Calculated properties

aqueous silicon–hydrogen bond oxidation in the SiH(SiH₃)F–H cluster model of Si with HO₂⁻ as the oxidant, explicit solvation by 3 extra waters, 1 molar etchant, oxidation in more than one elementary step | DLPNO-CCSD(T)/CBS//B3LYP-D4 plus ωB97M-V/SMD solvation (remark: this method missed its lab check; the change with temperature is unreliable) | log10(k_Eyring/s⁻¹) per bond at 80 °C with 1 mol/L etchant: 5.5
amorphous indium gallium zinc oxide with an atomic ratio of In:Ga:Zn = 2:1:3, O atom (bonded to 1 In, 1 Ga and 2 Zn; 3.38 Å from the defect) at an O vacancy (charge +2; the missing O was bonded to 1 Ga and 3 Zn; nearest metals Zn at 2.2 Å, Ga at 2.2 Å, Zn at 2.2 Å, Zn at 2.6 Å and Ga at 3.2 Å) | r²SCAN (remark: not checked against measurements; a learned potential made the glass; includes a lasting rearrangement of the glass; without the cell's charged background, about 0.2 eV higher per unit of positive charge; with the core hole its sign may differ) | initial-state contribution to the O 1s binding energy shift from the average over O atoms in the defect-free film: 0.56 eV | ΔEB(O 1s, initial state) with respect to the same site in the defect-free cell: -0.12 eV
monoclinic YAl₃N₄ [Cm, #8], Pt substitutional on Y (Pt_Y), ordered alloy, chemical potentials referenced to the elemental phases | HSE06 (remark: a hybrid suits this metal reservoir poorly; not checked against measurements) | defect formation energy with EF halfway between the VBM and CBM: 5.40 eV | preferred defect charge q with the electron chemical potential at mid-gap: 0.00 e | formation energy E_f of the defect with charge +2 for a Fermi level at the top of the valence band: 3.47 eV | formation energy E_f of the defect with charge +1 for a Fermi level at the top of the valence band: 3.98 eV | formation energy E_f of the defect with charge 0 for a Fermi level at the top of the valence band: 5.40 eV | formation energy E_f of the defect with charge -1 for a Fermi level at the top of the valence band: 7.43 eV
bare GaAs(110), C atom (bonded to F and 2 C; one of 2 alike) of intact adsorbed hexafluorobutadiene, coverage 0.74 per nm² | r²SCAN ΔSCF on r²SCAN+rVV10 geometries (remark: its lab check passed, but had no case like this; less sure, as electrons probably drifted into a level that the hole pulls down) | binding energy Eb of the carbon 1s level with respect to the vacuum level of the surface without adsorbates (calibrated to one measured line): 291.87 eV
4H-SiC (space group P6₃mc) in which V replaces 2.78% of the C atoms (1.3×10²¹ cm⁻³), neutral dopants in a periodic supercell, hexagonal site with 4 Si neighbours, lattice fixed at the undoped host's r2SCAN values, site symmetry m, without spin-orbit coupling | HSE06 on r²SCAN geometries (remark: not checked against measurements; another form is close in energy, and other methods may prefer it) | calculated mean energy of the lowest minority-spin V d level in the gap (above the valence band edge): 0.67 eV | calculated bottom of the lowest minority-spin V d level in the gap (above the valence band edge): 0.57 eV | calculated top of the lowest minority-spin V d level in the gap (above the valence band edge): 0.810 eV | filling of the lowest minority-spin V d level in the gap: 100 % | share on V of the lowest minority-spin V d level in the gap: 43 %
Sn_5 adsorbed on C54-phase TiSi₂(001), clean surface, most favorable adsorption geometry found, cluster unreacted with the surface | PBEsol (remark: the same calculation in r2SCAN+rVV10 missed its lab check; rests on an intact structure that is metastable against reacting with the surface; the program warned about an electronic state; the thin slab distorts; the surface is metastable, as it has a lower form) | per-atom atomization energy of the supported cluster, to free atoms and the bare surface: 4.14 eV
hexagonal BN, vacancy–O defect pair (V_B–O_N), at the measured lattice, charge 0, spin 1, about C2v symmetry, nucleus: B with 3 N at 1.44 to 1.45 Å, 3.7 Å from the atom with the most spin, mean of 2 alike, the lower in isotropic coupling's size of 2 such | HSE06 (remark: in a test radical the isotropic part was over 25% off the all-electron value) | isotropic ¹¹B hyperfine coupling constant: 4.57 MHz | A_dip(¹¹B) (A∥ = A_iso + 2A_dip): 0.75 MHz
diamond cubic Si, In–Au defect pair (In_Si–Au_Si), charge -1, spin 1/2, about Cs symmetry, nucleus: Si with 4 Si at 2.35 to 2.37 Å, 2.36 Å from the atom with the most spin, mean of 2 alike | HSE06 | net spin within the atom's Voronoi cell: 0.036 electrons | site-projected net spin of s character (PAW sphere): 0.002 electrons | Np↑ − Np↓ in the atom's PAW sphere: 0.009 electrons | d-orbital spin population in the atom's PAW sphere: 0.003 electrons
N-incorporated SiO₂ on Si(001), regular Si-Si bond with added N (charge 0; spin moment 1 μB; 1.2 Å into the Si from the interface; nearest its centre are N at 0.1 Å, Si at 1.6 Å and Si at 1.6 Å) in a stack | PBEsol on HSE06 geometries (remark: atoms' shifts narrowly missed their lab check; one small model of the interface) | initial-state shift in the 2p binding energy of one silicon atom caused by the defect centered 4.0 Å away: 0.03 eV | initial-state shift in the 2p binding energy of one silicon atom caused by the defect centered 4.1 Å away: -0.25 eV | initial-state shift in the 1s binding energy of one oxygen atom caused by the defect centered 4.4 Å away: -0.06 eV | initial-state shift in the 1s binding energy of one oxygen atom caused by the defect centered 4.5 Å away: -0.08 eV
the aqueous oxidation of the Si-H bond of Si(GeH3)(SiH3)2-H (a cluster model of SiGe) by H2O2, 3 further explicit waters, etchant at 1 mol/L, an alternative to the lowest path found, one-step oxidation | PBE0-D3(BJ)/SMD//B3LYP-D4 (remark: this method missed its lab check) | overall free-energy barrier ΔG‡ (25 °C, largest climb from the reactants or any earlier minimum): 141.1 kJ/mol
rutile SnO2 [P42/mnm], Fe on Sn's site, in its lowest form at each charge | DD-r²SCAN (remark: the supercell may bias an open shell's anisotropy; not checked against measurements) | slope of the defect formation energy versus biaxial strain in the (001) plane (tensile positive) for charge state 0: 13 meV/% | strain derivative of the defect formation energy under uniaxial tension along [100], charge state 0: 3 meV/%
CH₂OH on the (321) surface of molybdenum precovered with 2.7 CH₂CHCH₂ species per nm², simulation cell of 1.11 nm² in the surface plane | rev-vdW-DF2 | net adsorbate charge (Bader partitioning of the electron density): -0.49 e | adsorption-induced work function change: -0.09 eV | highest harmonic wavenumber of the adsorbate: 3575 cm^-1
hydroxylated α-Al₂O₃(0001) (15.3 bridging OH/nm²), Al atom (in AlHO; bonded to O, and to 3 O of the surface) of the adsorbed product of the step (O)2AlCl* + H2O → (O)2Al(OH)* + HCl (earlier: AlCl3 monomer binds at O-H and loses Cl as HCl, then the grafted group loses Cl as HCl to another O-H), coverage = 0.73/nm2 | r²SCAN ΔSCF on r²SCAN+rVV10 geometries (remark: its lab check passed, but had no case like this; its calibration, in a metal, may not carry over; the product may have lower forms) | binding energy Eb of the aluminum 2p3/2 level with respect to the vacuum level of the surface without adsorbates (calibrated to one measured line): 77.48 eV
gas-phase dissociation SeH(NEt2) → Se(NEt2) + H | PBE0-D3(BJ)//ωB97X-D3(BJ) (remark: not checked against measurements) | bond dissociation energy D_0: 2.60 eV
protolytic elimination of HCl from SiClI₃ + HI to form SiI₄ in the gas phase | PBE0-D3(BJ)//ωB97X-D3(BJ) (remark: the same calculation in ωB97M-V missed its lab check on activation energies) | activation enthalpy at 298 K relative to the separated reactants on the singlet surface: 152.6 kJ/mol
V_O + 2H defect close to the Al₂O₃/In₀.₅Ga₀.₅As(110) interface, in a-Al₂O₃, 0.3 Å from In₀.₅Ga₀.₅As/Al₂O₃ interface 1 at the top In₀.₅Ga₀.₅As(110) surface | HSE06 (remark: one site in one model; one charge is only metastable; the glass itself may hold the carrier; includes a wider rearrangement of the stack; this method missed its lab check) | (+2/0) charge transition level above the VBM of In₀.₅Ga₀.₅As: 1.00 eV
ferroelectric orthorhombic HfO₂, N–N defect pair (N_O–N_O), charge +4, at a 4-fold site of O, C1 symmetry, local vibrational mode: the only one, mainly a stretch of N-N | HSE06 at r²SCAN's lattice (remark: its lab check passed, but had no case like this) | harmonic vibrational frequency: 2339 cm^-1
gaseous NiF(OH), name: fluoro(hydroxo)nickel | G0W0@ωB97X-D3(BJ)//ωB97X-D3(BJ) (remark: not checked against measurements) | electron binding energy of occupied level 13, numbered downward from the highest with degenerate levels taken together: 17.9 eV | electron binding energy of occupied level 14, numbered downward from the highest with degenerate levels taken together: 18.2 eV | electron binding energy of occupied level 15, numbered downward from the highest with degenerate levels taken together: 30.9 eV | electron binding energy of occupied level 16, numbered downward from the highest with degenerate levels taken together: 35.1 eV
zinc-blende BP, Y substitutional on B (Y_B), charge state +2, Y relaxed off-center | r²SCAN + T-matrix (remark: not checked against measurements; rough, as its electronic state depends on the k-points; rough, as an atom is too loosely held to be harmonic; sensitive to a small gap between the defect's levels; its structure depends on the supercell's size) | minimum resonant phonon-scattering frequency, sharp or broad, from the phase shifts δ(ω): 0.90 THz
amorphous indium gallium zinc oxide with an atomic ratio of In:Ga:Zn = 2:3:1, Ga atom (bonded to 4 O; 2.69 Å from the defect) at interstitial H (charge -1; as H on metal; nearest metals Ga at 1.5 Å, Ga at 2.5 Å, Ga at 2.7 Å, In at 2.9 Å and In at 3.2 Å) | r²SCAN (remark: not checked against measurements; a learned potential made the glass; usually not the lowest form at this charge; without the cell's charged background, about 0.2 eV higher per unit of positive charge; with the core hole its sign may differ) | initial-state contribution to the Ga 1s binding energy shift from the average over Ga atoms in the defect-free film: 0.13 eV | ΔEB(Ga 1s, initial state) with respect to the same site in the defect-free cell: -0.10 eV
clean AlN(101̄0) surface, ordered monolayer of the phosphonic acid C6H2F5O3P (R-PO(OH)2 → RPO3H* + H*, R = pentafluorophenyl, H* on a surface anion), coverage 3.24 molecules nm⁻², 2 per surface cell | rev-vdW-DF2 (remark: this kind of calculation missed its lab check; such changes were mostly too negative; protons moved, so the layer isn't quite the equation's product) | coating-induced vacuum level shift without band bending: 2.29 eV
zinc-blende Si₀.₅Ge₀.₅, O–H defect pair (Oᵢ–Hᵢ), chemically ordered alloy, total spin moment of 0 μ_B in the +1 charge state and 1 μ_B in the 0 charge state, with the +1 state in a metastable geometry | HISS (remark: one charge is never the lowest (negative U); such values missed their lab check) | energy released on relaxing charge state +1 from the equilibrium geometry of charge state 0 to its own: 0.88 eV | energy released on relaxing charge state 0 from the equilibrium geometry of charge state +1 to its own: 0.25 eV
(101̄0) LaCl₃, reaction La(PEt3)* + 3 Cl* → La vacancy + LaCl3(PEt3)(g) at a top La atom (originally bonded to 8 Cl), lateral cell area of 1.96 nm² | r²SCAN+rVV10 (remark: not checked against measurements) | energy required for desorption of the etch product: 4.91 eV
quartz-type GeO₂, H–Al defect pair (Hᵢ–Al_Ge), charge +1, spin 1/2, about C1 symmetry, nucleus: O with 1 Al at 1.70 Å and 1 Ge at 1.73 Å, 2.7 Å from the atom with the most spin | HSE06 (remark: HSE06, which gave the structure, may spread the hole too far) | Np↑ − Np↓ in the atom's PAW sphere: 0.106 electrons